Computed values

transition state for gas-phase ligand exchange between MoO2I2 and Al(C2H5)3 to give MoO2(C2H5)I and Al(C2H5)2I, along the singlet reaction coordinate | ωB97X-D3(BJ) | Al-I distance (forming bond): 4.53 Å | Al-I Mayer bond order (forming bond): 0.00